InHHfF$_6$ (P1) was studied in PBEsol, where its crystal density equals 4.115 g/cm^3, its average distance from each atom to its closest neighbor equals 1.739 angstrom, its a-axis lattice constant equals 5.243 angstrom, its b-axis lattice constant equals 5.710 angstrom, its c-axis length equals 6.006 angstrom and its average nearest-neighbor distance at the 7-coordinate In site equals 2.926 angstrom.
Within r2SCAN, Sn5GeSi3C3 (Cm) is found to have a minimum first-shell coordination distance d$_{min}$ of Si of 2.325 angstrom and a longest Si–neighbour distance in the first coordination sphere of 2.614 angstrom.
SrRu$_2$Ge$_2$ (I4/mmm) was studied in r2SCAN, where its atomic volume equals 19.3 Å³/atom.
Within r2SCAN, BaAuGe (P-6m2) is found to have an atomic volume of 28.2 Å³/atom.
Within r2SCAN+rVV10, In$_3$Al$_2$P$_4$N (R3m) is found to have an atomic volume of 21.3 Å³/atom.
purple plague (AuAl$_2$) was studied in SCAN, where its density of states within about 0.2 eV of the Fermi energy equals 0.290 states/eV per atom and its avg. Fermi velocity v$_F$ equals 11.40 10⁵ m/s.
Within r2SCAN+rVV10, WFe$_2$ (Fd-3m) is found to have a magnetic moment of 1.64 μB per atom.
Within MS0, Sc$_5$P$_4$As (Immm) is found to have a density of states within about 0.4 eV of the Fermi energy of 0.101 states/eV per atom.